First-principles data

According to r²SCAN, YTaSi2 (space group Pmc21) has a lattice constant a of 3.805 Å, a lattice constant b of 5.345 Å, a lattice constant c of 7.003 Å, a density of 7.601 g/cm³, a mean distance to the nearest neighbour of 2.579 Å and a mean distance from Si to its 2 nearest neighbours of 2.426 Å.
At the GGA-PBE level, AuCu2 (space group P-3m1) shows a density of states within about 0.4 eV of the Fermi level of 0.284 states/eV per atom.
According to LDA, a sheet of ZrSSe (two layers, turned 180°, S over Se) has a calculated band gap of 0.3 eV.
According to PET-OMat-S (machine-learned potential), LaCoNiGe2 (space group P4/mmm) (2 + 2 superlattice) has a shear modulus (Hill average) of 41.71 GPa, a Young's modulus (Hill average) of 110.2 GPa, a Poisson's ratio (Hill average) of 0.321, a longitudinal speed of sound in a polycrystal of 4.545 km/s, a transverse speed of sound in a polycrystal of 2.333 km/s and an elastic Debye temperature of 300.1 K.